{"formula": "NaCaYSe3", "sg": "Imm2", "xc": "hybrid DFT (HSE06)", "calculated band gap [eV]": 2.52}
{"formula": "HfSeIBr", "sg": "No. 62", "xc": "r²SCAN+rVV10", "mass density [g/cc]": 6.07, "energy of cohesion [eV/atom]": 4.46}
{"formula": "LiNi3O4", "sg": "No. 139", "xc": "r²SCAN+U", "remark": "the magnetic order is undecided", "net spin moment [μB per atom]": 0.00}
{"formula": "CsAlH5As3O12", "sg": "Cc", "xc": "DFT (r2SCAN)", "E_f [eV/atom]": -1.56}
{"formula": "K3RhGe", "sg": "No. 129", "xc": "DFT (r2SCAN)", "minimum principal-axis plasma energy ħω_p,min [eV]": 2.30, "flat-surface solar absorptance [%]": 50, "plasmonic FOM (−Re ε/Im ε) at 633 nm": 0.36, "optical reflectance for 633 nm light [%]": 41, "T_vis (daylight, 10 nm thick film) [%]": 63, "variation of reflectance R with polarisation at 633 nm [points]": 7}
{"formula": "half-Heusler MgAuSn", "xc": "phonons alone in PBEsol, at 300 K", "electron mean free path λ (300 K) [nm]": 17.0}
{"formula": "KHfSe2", "sg": "R-3m", "xc": "DFT (r2SCAN)", "mass density [g/cc]": 6.24, "decomposition energy ΔEd (compound minus competing phases) [meV/atom]": 31, "energy of cohesion [eV/atom]": 4.54, "DOS at EF [per eV per atom]": 0.39}
{"formula": "Hg24Pb17Se11", "sg": "No. 38", "xc": "DFT (r2SCAN)", "middle plasma frequency divided by the lowest": 14.3}
{"formula": "LiBaAuSbAs", "sg": "No. 129", "xc": "DFT (r2SCAN)", "electrical resistivity at 300 K [uOhm cm]": 43.1}
{"formula": "ErSCl", "sg": "No. 59", "xc": "r²SCAN+rVV10", "volume [Å^3/atom]": 25.7}
{"formula": "Li3(OH)2I", "sg": "No. 59", "xc": "r²SCAN+rVV10", "E_f [eV/atom]": -1.59}
{"formula": "CaHgOCl2", "sg": "No. 12", "xc": "r²SCAN+rVV10", "E_f [eV/atom]": -1.86}